When Lu3Y5O12 (space group P1, no. 1) is calculated with r2SCAN (remark: signs depend on the cell's orientation), the piezoelectric charge coefficient d31 is 0.0 pC/N, the piezoelectric charge coefficient d32 is 0.0 pC/N, the piezoelectric charge coefficient d33 is -0.1 pC/N, the piezoelectric charge coefficient d34 is 0.1 pC/N, the piezoelectric charge coefficient d35 is 0.1 pC/N and the piezoelectric charge coefficient d36 is -0.1 pC/N.
When AgMg2WO6 (space group P1, no. 1) is calculated with r2SCAN and HSE06 (remark: signs depend on the cell's orientation), the piezoelectric charge coefficient d31 is 4.2 pC/N, the piezoelectric charge coefficient d32 is -6.7 pC/N, the piezoelectric charge coefficient d33 is 3.3 pC/N, the piezoelectric charge coefficient d34 is 33.0 pC/N, the piezoelectric charge coefficient d35 is -2.4 pC/N and the piezoelectric charge coefficient d36 is -8.3 pC/N.
We ran r2SCAN+rVV10 and r2SCAN on Mg2CdSe3 (space group Cc, no. 9) (remark: signs depend on the cell's orientation) and found that its piezoelectric charge coefficient d31 is 2.9 pC/N, its piezoelectric charge coefficient d32 is 2.8 pC/N, its piezoelectric charge coefficient d33 is -5.6 pC/N and its piezoelectric charge coefficient d35 is 0.1 pC/N.
We ran r2SCAN+rVV10 and r2SCAN on diindium triselenide (space group Cc, no. 9) (remark: signs depend on the cell's orientation) and found that its piezoelectric charge coefficient d31 is -2.2 pC/N, its piezoelectric charge coefficient d32 is -2.3 pC/N, its piezoelectric charge coefficient d33 is 3.8 pC/N and its piezoelectric charge coefficient d35 is 1.4 pC/N.
When KLiN2H4S2O6 (space group P21) is calculated with r2SCAN (remark: signs depend on the cell's orientation), the piezoelectric charge coefficient d34 is 0.9 pC/N and the piezoelectric charge coefficient d36 is 2.5 pC/N.
We ran r2SCAN on CaAlSiN3 (space group P21) (remark: signs depend on the cell's orientation) and found that its piezoelectric charge coefficient d34 is 6.5 pC/N and its piezoelectric charge coefficient d36 is 1.0 pC/N.
When Sr4OI6 (space group P6_3mc, no. 186) is calculated with r2SCAN+rVV10 and r2SCAN (remark: signs depend on the cell's orientation), the piezoelectric charge coefficient d15 is -2.4 pC/N, the piezoelectric charge coefficient d31 is 0.6 pC/N and the piezoelectric charge coefficient d33 is -2.2 pC/N.
When Ba3Ga3NbSi2O14 (space group P321) is calculated with r2SCAN (remark: signs depend on the cell's orientation), the piezoelectric charge coefficient d11 is -5.8 pC/N and the piezoelectric charge coefficient d14 is -1.8 pC/N.
We ran r2SCAN on monoclinic Cu2SiS3 (remark: signs depend on the cell's orientation) and found that its piezoelectric charge coefficient d31 is 0.4 pC/N, its piezoelectric charge coefficient d32 is -0.4 pC/N, its piezoelectric charge coefficient d33 is 0.8 pC/N and its piezoelectric charge coefficient d35 is -0.8 pC/N.
When 2H-MoSeS (space group P63mc) is calculated with r2SCAN+rVV10 and r2SCAN (remark: signs depend on the cell's orientation), the piezoelectric charge coefficient d15 is 3.3 pC/N, the piezoelectric charge coefficient d31 is -0.1 pC/N and the piezoelectric charge coefficient d33 is 5.4 pC/N.
When CdZnSe2 (space group Cm) is calculated with r2SCAN+rVV10 and r2SCAN (remark: signs depend on the cell's orientation), the piezoelectric charge coefficient d31 is 0.8 pC/N, the piezoelectric charge coefficient d32 is -2.0 pC/N, the piezoelectric charge coefficient d33 is 1.0 pC/N and the piezoelectric charge coefficient d35 is -3.7 pC/N.
When LiNbO3-type zinc metagermanate (space group R3c, no. 161) is calculated with r2SCAN (remark: signs depend on the cell's orientation), the piezoelectric charge coefficient d15 is 1.1 pC/N, the piezoelectric charge coefficient d22 is 0.6 pC/N, the piezoelectric charge coefficient d31 is -0.7 pC/N and the piezoelectric charge coefficient d33 is 6.4 pC/N.